DFT results

At the r2SCAN+rVV10 and r2SCAN level, ordered AgInSe₁.₅S₀.₅ [C2] shows an electron polaron coupling constant α of 0.295, a conduction-band polaron binding energy of 6.9 meV, an effective mass of the electron polaron of 0.10 m0, a hole Fröhlich coupling constant of 0.588, a polaron binding energy E_p (holes) of 14 meV and a mean LO phonon frequency ω_LO of 23 meV. According to r2SCAN, AlIn₂As₃ [I4̄m2] has a n_o of 3.256 and a n (E ∥ c) of 3.236. According to r2SCAN+rVV10 and r2SCAN, CH₁₀AlFN₂O₆P₂ [Cmcm] has a ν of the strongest IR band of 3118 1/cm, a band strength A of the most intense IR absorption of 3181 km/mol, a summed IR intensity ΣI_IR of 19887 km/mol and a highest infrared-active longitudinal optical mode frequency of 3276 1/cm. According to r2SCAN, NaGeSbO₅ [C2/c] (at 300 K) has a cutoff frequency for 50% of the phonon heat transport in 100 nm grains of 97 1/cm and a cutoff frequency for 90% of the phonon heat transport in 100 nm grains of 313 1/cm. At the r2SCAN level, olivine-type EuNaGeO₄ (at 300 K) shows a cutoff frequency for 50% of the phonon heat transport in 100 nm grains of 62 1/cm and a cutoff frequency for 90% of the phonon heat transport in 100 nm grains of 148 1/cm. At the r2SCAN+U+rVV10 level, W₃CsCl₉ [P3̄] shows a lattice vibrational free energy at 50 K of 32 meV atom⁻¹, a lattice vibrational free energy at 100 K of 28 meV atom⁻¹, a lattice vibrational free energy at 200 K of 7 meV atom⁻¹, a lattice vibrational free energy at 298 K of -24 meV atom⁻¹, a lattice vibrational free energy at 600 K of -162 meV atom⁻¹ and a lattice vibrational free energy at 1000 K of -403 meV atom⁻¹. According to r2SCAN, KAlF₄ (potassium aluminum tetrafluoride) [P2₁/m] (at 300 K) has an a-axis phonon thermal conductivity κ_ph of 1.7 W m-1 K-1, a κ_ph ∥ b of 5.0 W m-1 K-1 and a κ_L,c of 4.1 W m-1 K-1. According to r2SCAN, SrGa2As2 [P2/m] has an electronic part of the relative permittivity (ε_el) of 11.6, an ε_0 − ε_∞ of 5.85, an index of refraction (n) of 3.40, a linear birefringence of 0.134, an electronic zero-frequency reflectivity R(0) of 0.298 and an electronic polarizability volume of 22.7 Å³ per formula unit.